Q: What does HSE give for the (100) surface of ordered Ga$_{0.2}$Al$_{0.8}$P (space group I$\bar{4}$m2, tetragonal) (film 3.9 angstroms in thickness)?
A: The valence band maximum below the vacuum level is 6.48 eV.

Q: What does HSE give for the (010) surface of Ga$_2$AlAs$_2$Sb (space group Cm, monoclinic) (film 6.3 angstroms in thickness)?
A: The valence band maximum below the vacuum level is 5.38 eV.

Q: What does PBE0@PBE give for the (010) surface of ordered In$_{0.5}$Ga$_{0.5}$N (space group Cm, monoclinic) (film 6.7 angstroms in thickness)?
A: The valence band maximum below the vacuum level is 6.57 eV.

Task: estimate the HSE06@PBE result for a (110) film of HgTe (about 7 Å thick).
Answer: valence band maximum below the vacuum level 5.35 eV

Task: estimate the GGA-PBEsol result for a neutral S-site vacancy (next to 3 Bi) in a sheet of SnBiSbS$_4$ (28 atoms per supercell).
Answer: valence band maximum below the vacuum level 5.27 eV

Q: What does HSE06@PBE give for a film, in (0001) orientation, of silica (approximately 7 Å thick, with Se on the outermost O sites)?
A: The valence band maximum below the vacuum level is 7.16 eV.

Q: What does GGA-PBEsol give for a freestanding sheet of ordered Hf$_{0.5}$Zr$_{0.5}$S$_2$ (space group C2/m, monoclinic) (N = 2 layers)?
A: The valence band maximum below the vacuum level is 6.36 eV.

Experiment gives CdTe (F-43m) an ionisation energy of 5.78 eV.
Q: What does PBE+D3(BJ) give for the (10$\bar{1}$0) surface of hexagonal cadmium telluride (film 4.0 angstroms in thickness)?
A: The valence band maximum below the vacuum level is 5.28 eV.

In the lab, SnO (P4/nmm) shows an ionisation energy of 4.65 eV (film, p-type, measured in air, photoelectron spectroscopy in air).
Q: What does r2SCAN+rVV10 give for a freestanding sheet of alpha-tin monoxide (N = 2 layers)?
A: The valence band maximum below the vacuum level is 4.71 eV.

Task: estimate the r²SCAN result for the (100) surface of ordered HgSe$_{0.8}$Te$_{0.2}$ (space group I$\bar{4}$m2, tetragonal) (film 8.8 angstroms in thickness).
Answer: valence band maximum below the vacuum level 5.38 eV

Q: What does DFT-LDA give for a sheet of 1T-PtSe2 (space group P-3m1) (2 layers)?
A: The valence band maximum below the vacuum level is 5.06 eV.

Task: estimate the GGA-PBE result for the (11$\bar{2}$0) surface of InBPAs (space group P3m1, trigonal) (film 7.4 angstroms in thickness).
Answer: valence band maximum below the vacuum level 4.84 eV

Task: estimate the HSE06@PBE result for a freestanding sheet of WSSe (space group R3m, rhombohedral) (N = 2 layers) (remark: doubtful).
Answer: valence band maximum below the vacuum level 4.43 eV

Task: estimate the DFT-LDA result for a freestanding sheet of PbTiCl$_6$ (space group R3, rhombohedral) (N = 2 layers) (remark: doubtful).
Answer: valence band maximum below the vacuum level 7.83 eV

Q: What does HSE06@PBE give for the (010) surface of ordered Ga$_{0.75}$Al$_{0.25}$As (space group Cm, monoclinic) (film 6.1 angstroms in thickness)?
A: The valence band maximum below the vacuum level is 5.73 eV.

Q: What does r²SCAN give for the (11$\bar{2}$0) surface of CdHgSeTe (space group R3m, rhombohedral) (film 4.5 angstroms in thickness)?
A: The valence band maximum below the vacuum level is 5.54 eV.